Crystal, Space group, Method, Theoretical band gap [eV]
W2MoS5Se, Cm, rev-vdW-DF2, 0.79